{"compound": "a-InGaZnO (In:Ga:Zn = 1:1:4)", "system": "Zn atom (bonded to 4 O; 3.39 Å from the defect) at interstitial H (charge +1; as a hydroxyl; nearest metals Zn at 2.4 Å, Ga at 2.4 Å, Zn at 2.6 Å, In at 2.7 Å and Ga at 3.3 Å)", "method": "r2SCAN meta-GGA", "remark": "not checked against measurements; a learned potential made the glass; includes a lasting rearrangement of the glass; without the cell's charged background, about 0.2 eV higher per unit of positive charge; with the core hole its sign may differ", "Zn 1s BE shift (initial state only) vs. mean Zn BE of the defect-free film [eV]": 0.50, "initial-state zinc 1s core-electron binding energy minus that of the same atom without the defect [eV]": 0.11}
{"compound": "amorphous Ga-Zn mixed oxide with a molar Ga-to-Zn ratio of 1:2", "system": "Zn atom (neighbours O at 1.79, 1.84 and 1.98 Å; nearest metal Zn at 2.79 Å; 2.36 Å from the defect) at an O vacancy (charge +2; the missing O was bonded to 4 Zn; nearest metals Zn at 2.4 Å, Zn at 2.5 Å, Zn at 2.7 Å, Zn at 2.8 Å and Zn at 3.2 Å)", "method": "r2SCAN meta-GGA", "remark": "not checked against measurements; a learned potential made the glass; without the cell's charged background, about 0.2 eV higher per unit of positive charge; with the core hole its sign may differ", "Zn 1s BE shift (initial state only) vs. mean Zn BE of the defect-free film [eV]": 1.22, "initial-state zinc 1s core-electron binding energy minus that of the same atom without the defect [eV]": 1.19}